Calculated properties

compound & space group & case & method & remark & result \\
\hline
TiHfCN & Pmm2 & Bi substituting for Ti (next to 2 C and 4 N), 1 in 8 & SCAN+rVV10 & - & density of states within about 0.4 eV of the Fermi energy 0.238 states/eV per atom \\
InAl4Sb5 & I-4 & - & DFT-PBEsol & - & elastic stiffness c13 39.01 GPa; elastic stiffness c33 76.69 GPa; elastic stiffness c44 34.96 GPa; ν (Hill average) 0.275; Vickers hardness (empirical model) 4.112 GPa; polycrystalline longitudinal elastic wave velocity v$_{l}$ 4.378 km/s \\
tantalum tungsten molybdenum carbide (Ta$_{2}$WMoC$_{4}$) & P3m1, No. 156 & (11-20)-oriented surface, 4.4 Å film & r2SCAN+SOC & doubtful: it includes the strain energy of another functional's geometry & surface energy γ 3.28 J/m^2 \\
Sc$_{3}$PdAg$_{2}$ intermetallic & P4/mmm, No. 123 & - & revTPSS & - & density of states within about 0.4 eV of the Fermi energy 0.879 states/eV per atom \\
calcium silver fluoride (CaAg$_{5}$F$_{8}$) & I-4, No. 82 & copper substitutional on silver (4-fold site), 1 in 10 & WC & doubtful: it includes the strain energy of another functional's geometry & energy of substitution -0.68 eV \\
AgCu$_{3}$ intermetallic & R-3m, No. 166 & - & r2SCAN+D3(BJ)-ATM & doubtful: it includes the strain energy of another functional's geometry & formation enthalpy 0.11 eV per atom \\
FeGa intermetallic & R-3m, No. 166 & - & DFT-r2SCAN & - & density of states within about 0.4 eV of the Fermi energy 0.448 states/eV per atom; spin polarization near the Fermi level -56.85 %; highest spin moment of any atom 2.713 μB \\
iron cobalt boride (FeCo$_{2}$B) & Pnma, No. 62 & (010)-oriented surface, 9.8 Å film & MACE-MPA-0 (machine-learned potential) & - & surface energy γ 2.88 J/m^2 \\
PdNb$_{2}$S$_{3}$Se$_{3}$ & Cm, No. 8 & two-dimensional crystal, 1 layer & r2SCAN+D3(BJ) & - & density of states within about 0.2 eV of the Fermi energy 0.158 states/eV per atom \\
La$_{2}$Cu$_{4}$Ga$_{3}$Sn intermetallic & P-4m2, No. 115 & - & DFT-r2SCAN & - & unit cell dimension a 4.317 angstrom; lattice constant c 10.24 angstrom \\
nickel zinc germanide (Ni$_{12}$Zn$_{3}$Ge) & Im-3m, No. 229 & - & MACE-MPA-0 (machine-learned potential) & - & shear sound speed (polycrystalline) 2.741 km/s; Debye temperature from elastic constants 405.7 K \\
titanium tantalum niobium carbide (TiTa$_{3}$Nb$_{2}$C$_{3}$) & P3m1, No. 156 & tungsten substitutional on tantalum (site 1 of 3), 1 in 12 & r2SCAN+D3(BJ)-ATM & - & energy of substitution 0.62 eV \\